Calculated properties

We ran r2SCAN meta-GGA on RuOF (P41212) and found that its imaginary dielectric function ε2 (interband only) at 0.5 eV is 26, its imaginary dielectric function ε2 (interband only) at 0.75 eV is 36, its imaginary dielectric function ε2 (interband only) at 1 eV is 19, its imaginary dielectric function ε2 (interband only) at 1.25 eV is 13, its imaginary dielectric function ε2 (interband only) at 1.5 eV is 10 and its imaginary dielectric function ε2 (interband only) at 2 eV is 5.9.
When Sc3Cu2Al7 (No. 166) is calculated with r2SCAN meta-GGA, the imaginary dielectric function ε2 (interband only) at 3 eV is 17 and the imaginary dielectric function ε2 (interband only) at 5 eV is 9.6.
We ran r2SCAN meta-GGA on La2Pd3InAl4 (No. 115) and found that its imaginary dielectric function ε2 (interband only) at 3 eV is 7.4 and its imaginary dielectric function ε2 (interband only) at 5 eV is 8.1.
We ran r2SCAN meta-GGA on Y12Ni5Ga (No. 71) and found that its imaginary dielectric function ε2 (interband only) at 3 eV is 12 and its imaginary dielectric function ε2 (interband only) at 5 eV is 5.5.
When Zr2Pd9Cu (No. 123) is calculated with r2SCAN meta-GGA, the imaginary dielectric function ε2 (interband only) at 3 eV is 18 and the imaginary dielectric function ε2 (interband only) at 5 eV is 7.5.
When SrAg3Au (No. 63) is calculated with r2SCAN meta-GGA, the imaginary dielectric function ε2 (interband only) at 0.5 eV is 81, the imaginary dielectric function ε2 (interband only) at 0.75 eV is 48, the imaginary dielectric function ε2 (interband only) at 1 eV is 23, the imaginary dielectric function ε2 (interband only) at 1.25 eV is 16, the imaginary dielectric function ε2 (interband only) at 1.5 eV is 12 and the imaginary dielectric function ε2 (interband only) at 2 eV is 12.
We ran r2SCAN meta-GGA on Sr3Ag2In (P4/mmm) and found that its imaginary dielectric function ε2 (interband only) at 0.5 eV is 47, its imaginary dielectric function ε2 (interband only) at 0.75 eV is 33, its imaginary dielectric function ε2 (interband only) at 1 eV is 17, its imaginary dielectric function ε2 (interband only) at 1.25 eV is 15, its imaginary dielectric function ε2 (interband only) at 1.5 eV is 8.1 and its imaginary dielectric function ε2 (interband only) at 2 eV is 9.3.
When Sc3Ga4 (No. 139) is calculated with r2SCAN meta-GGA, the imaginary dielectric function ε2 (interband only) at 0.5 eV is 39, the imaginary dielectric function ε2 (interband only) at 0.75 eV is 16, the imaginary dielectric function ε2 (interband only) at 1 eV is 19, the imaginary dielectric function ε2 (interband only) at 1.25 eV is 25, the imaginary dielectric function ε2 (interband only) at 1.5 eV is 22 and the imaginary dielectric function ε2 (interband only) at 2 eV is 15.
We ran r2SCAN meta-GGA on BaPt4In6 (P-6m2) and found that its imaginary dielectric function ε2 (interband only) at 0.5 eV is 85, its imaginary dielectric function ε2 (interband only) at 0.75 eV is 71, its imaginary dielectric function ε2 (interband only) at 1 eV is 45, its imaginary dielectric function ε2 (interband only) at 1.25 eV is 30, its imaginary dielectric function ε2 (interband only) at 1.5 eV is 22 and its imaginary dielectric function ε2 (interband only) at 2 eV is 15.
We ran r2SCAN meta-GGA on Mg2HfRh5B2 (No. 127) and found that its imaginary dielectric function ε2 (interband only) at 3 eV is 13 and its imaginary dielectric function ε2 (interband only) at 5 eV is 10.
When LuRhIn (Pnma) is calculated with r2SCAN meta-GGA, the imaginary dielectric function ε2 (interband only) at 0.5 eV is 65, the imaginary dielectric function ε2 (interband only) at 0.75 eV is 46, the imaginary dielectric function ε2 (interband only) at 1 eV is 33, the imaginary dielectric function ε2 (interband only) at 1.25 eV is 27, the imaginary dielectric function ε2 (interband only) at 1.5 eV is 24 and the imaginary dielectric function ε2 (interband only) at 2 eV is 16.
When Nb2PtZn (Pmmm) is calculated with r2SCAN meta-GGA, the imaginary dielectric function ε2 (interband only) at 0.5 eV is 81, the imaginary dielectric function ε2 (interband only) at 0.75 eV is 52, the imaginary dielectric function ε2 (interband only) at 1 eV is 31, the imaginary dielectric function ε2 (interband only) at 1.25 eV is 27, the imaginary dielectric function ε2 (interband only) at 1.5 eV is 25 and the imaginary dielectric function ε2 (interband only) at 2 eV is 22.